{"formula": "TiCoPtGa", "sg": "I-4m2", "case": "at 8 GPa", "xc": "hybrid DFT (HSE06)", "average volume per atom [Å³/atom]": 13.0}
{"formula": "Rh2ZrSc", "sg": "Fm-3m, no. 225", "xc": "PET-OMAD-S (machine-learned potential)", "average volume per atom [Å³/atom]": 16.7}